Computed values

Formula  Space group  System  Functional  Remark  Result
CrNb₄S₈ (chromium niobium sulfide)  P6₃/mmc  -  r²SCAN  -  total magnetic moment per atom 0.00 μB per atom
BeZnSn₂As₄ (beryllium zinc tin arsenide)  I4̄  V_Zn defect  r²SCAN with HSE06 band edges  further charges may be stable  ZPL (e⁻ capture at q = 0) 0.79 eV; E_rel (e⁻ capture at q = 0) 1.00 eV